Calculated properties

According to HSE06 on r2SCAN geometries, a Ga atom (neighbours O at 1.80, 1.85 and 1.86 Å; H at 1.68 Å; nearest metal Ga at 3.08 Å; 1.68 Å from the defect) at an O vacancy holding two H (charge 0; as two H on metals; the missing O was bonded to 3 Ga; nearest metals Ga at 1.9 Å, Ga at 2.0 Å, Ga at 2.1 Å, Ga at 3.7 Å and Ga at 3.9 Å) in amorphous In-Ga mixed oxide with a molar In-to-Ga ratio of 1:5 (remark: such values missed their lab check; a learned potential made the glass; the sign means little, as η is near 1) has a ⁷¹Ga quadrupole coupling constant (C_Q) of 16.9 MHz and a quadrupolar asymmetry of 0.92.
According to HSE06 on r2SCAN geometries, a Ga atom (bonded to 4 O; 3.88 Å from the defect) at interstitial H (charge +1; as a hydroxyl; nearest metals Ga at 2.3 Å, Ga at 2.6 Å, Ga at 2.7 Å, Ga at 3.1 Å and Ga at 3.3 Å) in amorphous Ga-Zn mixed oxide with a molar Ga-to-Zn ratio of 2:1 (remark: such values missed their lab check; a learned potential made the glass; includes a lasting rearrangement of the glass) has a ⁷¹Ga quadrupole coupling constant (C_Q) of 11.4 MHz.
According to HSE06 on r2SCAN geometries, a Ga atom (bonded to 5 O; 2.65 Å from the defect) at an O vacancy with one H 2.4 Å away (charge -1; as H on metal; the missing O was bonded to 4 Ga; the metals nearest to the vacant site are Ga at 1.2 Å, Ga at 1.5 Å, Ga at 3.2 Å, Ga at 3.4 Å and Ga at 3.4 Å) in am-Ga2O3 (remark: such values missed their lab check; a learned potential made the glass; metals trap two of the electrons) has a ⁷¹Ga quadrupole coupling constant (C_Q) of 23.3 MHz.
At the HSE06 on r2SCAN geometries level, a Ga atom (bonded to 4 O; 2.79 Å from the defect) at interstitial H (charge +1; as a hydroxyl; nearest metals Zn at 2.4 Å, In at 2.5 Å, Zn at 2.7 Å, In at 2.8 Å and Ga at 2.8 Å) in amorphous indium gallium zinc oxide with an atomic ratio of In:Ga:Zn = 3:1:2 (remark: such values missed their lab check; a learned potential made the glass) shows a ⁷¹Ga quadrupole coupling constant (C_Q) of 13.0 MHz.
According to HSE06 on r2SCAN geometries, a Ga atom (bonded to 5 O; to 4 O without the defect; 3.62 Å from the defect) at interstitial H (charge -1; as H on metal; nearest metals Zn at 1.8 Å, In at 2.0 Å, Zn at 2.0 Å, Ga at 3.1 Å and Zn at 3.6 Å) in amorphous In-Ga-Zn oxide (In:Ga:Zn = 1:3:2) (remark: such values missed their lab check; a learned potential made the glass; usually not the lowest form at this charge; includes a lasting rearrangement of the glass) has a ⁷¹Ga quadrupole coupling constant (C_Q) of 20.0 MHz.
At the HSE06 on r2SCAN geometries level, a Ga atom (bonded to 4 O; 3.68 Å from the defect) at an O vacancy holding one H (charge +1; as H on metal; the missing O was bonded to 1 Ga and 2 Zn; nearest metals Zn at 1.8 Å, Ga at 1.8 Å, Ga at 2.8 Å, Zn at 2.9 Å and Zn at 3.4 Å) in amorphous indium gallium zinc oxide with an atomic ratio of In:Ga:Zn = 1:3:6 (remark: such values missed their lab check; a learned potential made the glass) shows a ⁷¹Ga quadrupole coupling constant (C_Q) of 17.4 MHz.
According to HSE06 on r2SCAN geometries, a Ga atom (bonded to 4 O; 3.00 Å from the defect) at an O vacancy holding two H (charge 0; as two H on metals; the missing O was bonded to 2 Ga and 1 Zn; nearest metals Ga at 1.8 Å, Ga at 2.1 Å, Zn at 2.1 Å, Ga at 3.5 Å and Zn at 3.7 Å) in amorphous Ga-Zn oxide (Ga:Zn = 1:1) (remark: such values missed their lab check; a learned potential made the glass) has a ⁷¹Ga quadrupole coupling constant (C_Q) of 8.9 MHz.
According to DFT (r2SCAN), a Ga atom (bonded to 5 O; 3.57 Å from the defect) at interstitial H (charge +1; as a hydroxyl; nearest metals In at 2.5 Å, In at 2.7 Å, In at 2.9 Å, In at 3.2 Å and In at 3.3 Å) in amorphous In-Ga mixed oxide with a molar In-to-Ga ratio of 3:1 (remark: such values missed their lab check; a learned potential made the glass; the sign means little, as η is near 1) has a ⁷¹Ga quadrupole coupling constant (C_Q) of 20.4 MHz and a quadrupolar asymmetry of 0.97.
According to DFT (r2SCAN), a Ga atom (with a share of the trapped electrons; neighbours O at 1.86, 1.94, 1.97 and 2.02 Å; nearest metal Ga at 2.60 Å; 1.61 Å from the defect) at an O vacancy (charge 0; the missing O was bonded to 3 Ga; nearest metals Ga at 1.4 Å, Ga at 1.6 Å, Ga at 2.0 Å, Ga at 2.8 Å and Zn at 3.1 Å) in amorphous Ga-Zn mixed oxide with a molar Ga-to-Zn ratio of 5:1 (remark: such values missed their lab check; a learned potential made the glass) has a ⁷¹Ga quadrupole coupling constant (C_Q) of 10.3 MHz and a quadrupolar asymmetry of 0.53.
At the LAK on r2SCAN geometries level, a Ga atom (bonded to 4 O; 3.40 Å from the defect) at an O vacancy (charge +2; the missing O was bonded to 2 In and 1 Ga; nearest metals In at 2.1 Å, In at 2.4 Å, Ga at 2.8 Å, Ga at 3.1 Å and Zn at 3.3 Å) in amorphous indium gallium zinc oxide with an atomic ratio of In:Ga:Zn = 2:3:1 (remark: such values missed their lab check; a learned potential made the glass; includes a lasting rearrangement of the glass) shows a ⁷¹Ga quadrupole coupling constant (C_Q) of 16.0 MHz.
At the r2SCAN with semicore states level, a Ga atom (bonded to 5 O at 1.88 to 2.06 Å) in amorphous In-Ga mixed oxide with a molar In-to-Ga ratio of 1:2 (no defects, quench #5) (remark: such values missed their lab check; a learned potential made the glass) shows a ⁷¹Ga quadrupole coupling constant (C_Q) of 9.1 MHz.
At the LAK on r2SCAN geometries level, a Ga atom (bonded to 4 O; 2.88 Å from the defect) at interstitial H (charge -1; as a hydroxyl; nearest metals In at 2.4 Å, In at 2.6 Å, Zn at 2.6 Å, Zn at 2.8 Å and Ga at 2.9 Å) in amorphous InGaZnO4 (cooled at 270 K/ps) (remark: such values missed their lab check; a learned potential made the glass; it may ionize in a larger cell; metals trap two of the electrons, and in HSE06 such forms are almost never as stable as charge +1; includes a lasting rearrangement of the glass) shows a ⁷¹Ga quadrupole coupling constant (C_Q) of 16.6 MHz.
According to HSE06 on r2SCAN geometries, a Ga atom (bonded to 4 O; 3.26 Å from the defect) at interstitial H (charge -1; as a hydroxyl; nearest metals Ga at 2.3 Å, Ga at 2.6 Å, In at 2.6 Å, Ga at 2.7 Å and In at 2.7 Å) in amorphous In-Ga mixed oxide with a molar In-to-Ga ratio of 1:1 (remark: such values missed their lab check; a learned potential made the glass; metals trap two of the electrons, and in HSE06 such forms are almost never as stable as charge +1; includes a lasting rearrangement of the glass) has a ⁷¹Ga quadrupole coupling constant (C_Q) of 19.0 MHz.
At the LAK on r2SCAN geometries level, a Ga atom (bonded to 4 O; 2.85 Å from the defect) at interstitial H (charge +1; as a hydroxyl; nearest metals Zn at 2.4 Å, In at 2.5 Å, Zn at 2.5 Å, Ga at 2.6 Å and Zn at 2.7 Å) in amorphous indium gallium zinc oxide with an atomic ratio of In:Ga:Zn = 3:2:1 (remark: such values missed their lab check; a learned potential made the glass) shows a ⁷¹Ga quadrupole coupling constant (C_Q) of 10.7 MHz.
According to HSE06 on r2SCAN geometries, a Ga atom (with a share of the trapped electrons; neighbours O at 1.92 and 2.04 Å; nearest metal Zn at 2.68 Å; 2.22 Å from the defect) at an O vacancy holding one H (charge -1; as H on metal; the missing O was bonded to 1 In, 2 Ga and 1 Zn; nearest metals Zn at 2.1 Å, In at 2.2 Å, Ga at 2.2 Å, Ga at 2.8 Å and Zn at 3.1 Å) in amorphous In-Ga-Zn oxide (In:Ga:Zn = 1:4:1) (remark: such values missed their lab check; a learned potential made the glass; it may ionize in a larger cell; metals trap two of the electrons, and in HSE06 such forms are almost never as stable as charge +1; the sign means little, as η is near 1) has a ⁷¹Ga quadrupole coupling constant (C_Q) of 33.8 MHz and a quadrupolar asymmetry of 0.96.
According to LAK on r2SCAN geometries, a Ga atom (bonded to 5 O; 2.81 Å from the defect) at an O vacancy holding two H (charge 0; as two H on metals; the missing O was bonded to 2 In and 2 Ga; nearest metals In at 1.9 Å, Ga at 2.1 Å, In at 2.1 Å, Ga at 2.9 Å and Ga at 3.4 Å) in amorphous In-Ga oxide (In:Ga = 2:1) (remark: such values missed their lab check; a learned potential made the glass; includes a lasting rearrangement of the glass) has a ⁷¹Ga quadrupole coupling constant (C_Q) of -20.9 MHz.
According to DFT (r2SCAN), a Ga atom (bonded to 4 O; 3.34 Å from the defect) at interstitial H (charge -1; as H on metal; nearest metals Ga at 1.6 Å, Zn at 2.1 Å, In at 2.8 Å, Zn at 3.0 Å and Zn at 3.2 Å) in amorphous indium gallium zinc oxide with an atomic ratio of In:Ga:Zn = 1:2:1 (remark: such values missed their lab check; a learned potential made the glass; usually not the lowest form at this charge) has a ⁷¹Ga quadrupole coupling constant (C_Q) of 10.8 MHz and a quadrupolar asymmetry of 0.64.
According to LAK on r2SCAN geometries, a Ga atom (bonded to 4 O at 1.82 to 1.86 Å) (the lower in coupling of 2 such) in amorphous Ga-Zn mixed oxide with a molar Ga-to-Zn ratio of 1:2 (no defects, quench #3) (remark: such values missed their lab check; a learned potential made the glass) has a ⁷¹Ga quadrupole coupling constant (C_Q) of -8.1 MHz.
According to HSE06 on r2SCAN geometries, a Ga atom (bonded to 4 O; 2.99 Å from the defect) at interstitial H (charge -1; as H on metal; nearest metals Zn at 1.6 Å, Zn at 1.9 Å, Ga at 2.5 Å, Zn at 2.6 Å and Ga at 3.0 Å) in amorphous In-Ga-Zn oxide (In:Ga:Zn = 1:1:2) (remark: such values missed their lab check; a learned potential made the glass; usually not the lowest form at this charge) has a ⁷¹Ga quadrupole coupling constant (C_Q) of -11.7 MHz.
At the LAK on r2SCAN geometries level, a Ga atom (bonded to 4 O; 3.85 Å from the defect) at an O vacancy with one H 3.7 Å away (charge -1; as H on metal; the missing O was bonded to 1 In, 1 Ga and 1 Zn; the metals nearest to the vacant site are In at 2.2 Å, In at 2.6 Å, Ga at 3.3 Å, Zn at 3.6 Å and Ga at 3.8 Å) in amorphous indium gallium zinc oxide with an atomic ratio of In:Ga:Zn = 2:1:1 (remark: such values missed their lab check; a learned potential made the glass; it may ionize in a larger cell; metals trap two of the electrons, and in HSE06 such forms are almost never as stable as charge +1; includes a lasting rearrangement of the glass) shows a ⁷¹Ga quadrupole coupling constant (C_Q) of 10.2 MHz.